compound; symmetry; functional; electronic density of states at the Fermi level N(E_F) [per eV per atom]
HfPt5Al; P4/mmm; DFT-r2SCAN; 0.29
ScTiB4; Immm; DFT-r2SCAN; 0.21
Hf2NbVGe2; Immm; DFT-r2SCAN; 0.42
Ca5Pd6Ge6; Im-3m; DFT-r2SCAN; 0.30